DFT (r2SCAN) run on MnFePdNi [P2/m] (remark: not the ground state) finished: K_0 = 154 GPa
hybrid DFT (HSE06) run on MoB4 (molybdenum tetraboride) [Immm] finished: volume per atom = 8.4 Å3/atom
PET-OMat-S (machine-learned potential) run on MnCr6Ga6 [Immm] finished: lowest optical phonon frequency at Γ (imaginary shown as negative) = 37.85 1/cm
DFT (r2SCAN) run on stannite-type Cu2HgSe4Sn, +2% biaxial strain in the (001) plane finished: strain component in the direction normal to (001) = -2.756 %
DFT (r2SCAN) run on O10Sr4Zr3 [I4/mmm], +2% uniaxial strain along [110] finished: mean lateral strain ε_lat = -0.541 %
DFT-PBEsol run on Ni7V [Fm-3m], +1% biaxial strain in the (001) plane finished: crystal density = 9.011 g/cc, average nearest-neighbor distance = 2.460 Å, shortest center-to-vertex distance in the Ni coordination polyhedron = 2.460 Å, longest Ni bond length in the first coordination shell = 2.487 Å, strain component in the direction normal to (001) = -1.265 %
DFT-PBEsol run on InPS2 [R-3m] finished: E_f = -0.01 eV atom⁻¹
DFT-PBEsol run on MgO2Zn [I-42d], +1.5% biaxial strain in the (001) plane finished: strain component in the direction normal to (001) = -2.277 %